crystal & system & functional & remark & result \\
\hline
PH adsorbed on the (110) facet of tetragonal-phase MoSi$_2$ terminated by molybdenum and silicon & - & optB88-vdW//rev-vdW-DF2 & the same calculation in rev-vdW-DF2 missed its lab check & E$_f$ (vs. PH$_3$(g), H$_2$(g)) -1.15 eV \\
a Si dangling bond (backed by two Si and one O) with added S near the interface of HfO2 on Si(001) & 0.5 Å into the Si from interface 1, the upper (001) face of Si against HfO2 & HSE06 & one site in one model; a metastable level; a lower structure may be missing; the passivant also bonds to other atoms; the defect moves or rebonds away from this site; this method missed its lab check & (+1/0) charge transition level above the Si VBM 0.42 eV \\
reaction Rh(acac)(cod)* → Rh(cod)* + acac* on Rh(111) precovered with 23.5 B per nm² & 1.57 nm² cell, acac: acetylacetonate, cod: 1,5-cyclooctadiene & harmonic transition-state theory on optB88-vdW//rev-vdW-DF2 & the same calculation in rev-vdW-DF2 missed its lab check on clean surfaces' barriers; the surface itself rearranges; an adsorbed state may be short-lived; the layer has a lower arrangement that the search missed; the barrier may be far too high, as the path may not begin at the reactant's lowest pose; the saddle has no imaginary mode on a rigid slab; the search may have missed a lower arrangement of the layer; DFT didn't follow the whole path; the saddle is mainly another motion than the bond's breaking; may be too fast, as any rise to the separated fragments isn't counted & log10 k$_{fwd}$ (s⁻¹) at 200 °C 8.1; log10 k$_{fwd}$ (s⁻¹) at 300 °C 8.9; log10 k$_{fwd}$ (s⁻¹) at 400 °C 9.5 \\
SiO$_2$ on polar 4H-SiC surfaces & C atom (bonded to 3 Si at 1.77 to 1.78 Å; 2.1 Å from the defect's centre; 5.7 Å into the 4H-SiC from the interface at the C face (000-1) of 4H-SiC) (the lower in binding energy of 2 such) at a Si vacancy (charge -3; spin moment 1 μB; 6.4 Å into the 4H-SiC from the interface at the C face (000-1) of 4H-SiC) in a stack & PBEsol ΔSCF on HSE06 geometries & atoms' shifts narrowly missed their lab check; one small model of the interface; the mean of any spin-split line & ΔE$_B$(C 1s) relative to the same atom in the defect-free system -2.83 eV \\
gaseous WCl5(OEt) & name: pentachloro(ethoxo)tungsten & binary-encounter-Bethe (BEB) theory on Hartree-Fock orbitals with an ωB97M-V threshold & not checked against measurements & total ionisation cross section σ$_{ion}$ for 12 eV electrons 0.341 Å²; total ionisation cross section σ$_{ion}$ for 15 eV electrons 2.46 Å² \\
β-Si$_3$N$_4$(0001) slab with 6.0 NH$_2$ and 6.0 NH surface sites per nm² & reaction N-H* + Al(OMe)3 → N-Al(OMe)2* + MeOH (first ligand exchange), lateral cell size 1.50 nm² & HSE06-D3(BJ)//r2SCAN+rVV10 & r2SCAN+rVV10 missed its lab check on barriers; a higher saddle may lie on the way; a lower path may exist & E$_a$ (from the adsorbed state) 1.56 eV; E$_{TS}$ relative to the separated reactants -0.60 eV; E$_a$,rev (from adsorbed products) 0.73 eV \\
antimonselite (antimony selenide) & substitutional W impurity at the Sb site, at the 4c position, 5 × Se at ⟨d⟩ = 2.84 Å & DD-RSH-CAM & this charge state isn't settled & closest tungsten–selenium distance, charge state +3 2.27 Å; Δr(W) from the lattice site, q = +3 0.73 Å; closest tungsten–selenium distance, charge state +2 2.27 Å; Δr(W) from the lattice site, q = +2 0.78 Å; closest tungsten–selenium distance, charge state 0 2.48 Å; Δr(W) from the lattice site, q = 0 0.29 Å \\
HCOOH on bare TiN(111) (Ti termination) & intact molecule, surface coverage 1.08 nm^-2 & rev-vdW-DF2 & the same calculation in r2SCAN+rVV10 missed its lab check; may include a change of the slab's magnetic state; at best metastable, as a reacted form is lower in r2SCAN+rVV10 & adsorption energy, negative when adsorption is favourable -3.02 eV \\